[r2SCAN+U shifted to the HSE06 gap] ZnCoF5 (space group P21/c): direct optical absorption onset E_onset at 1 μm⁻¹ = 4.18 eV, calculated absorption onset energy minus bandgap = 0.03 eV, direct optical absorption onset E_onset at 10 μm⁻¹ = 4.76 eV, absorption coefficient at 589 nm from direct transitions = 0.00 per μm, ideal solar cell efficiency for a 0.5 μm thick absorber with direct absorption only = 0.0 %
[r2SCAN+rVV10] Sr3AsN (space group C2/m): conduction-band effective mass = 0.19 mₑ
[r2SCAN+rVV10] Al2Cs4S5 (space group No. 2): E_f = -1.55 eV/atom
[r²SCAN] Sn4Au4Zr2Hf (space group No. 121): shortest Hf–Au bond length = 2.71 Å, shortest Au–Sn bond length = 2.76 Å, shortest Zr–Au bond length = 2.78 Å
[r²SCAN] In8IrY2 (space group No. 123), 193Ir Mössbauer resonance: isomeric shift of iridium referred to Ir metal = -0.75 mm/s
[r²SCAN] CuAlSe2 (space group R3m): solar absorptance of an opaque sample = 76 %, luminous transmittance T_lum for a 10 nm thin film = 67 %, hyperbolic bandwidth = 0.00 eV, mean imaginary part of the interband dielectric function from 800 to 2500 nm = 0.70
[r²SCAN] La4SiN2 (space group No. 63): ρλ along the worst axis = 52.0 ×10⁻¹⁶ Ω m²
[r²SCAN] Ga3Pd2Y (space group No. 191): mean Bader effective charge QB of Y = 1.75 e, mean Bader effective charge QB of Pd = -0.86 e, mean Bader effective charge QB of Ga = -0.01 e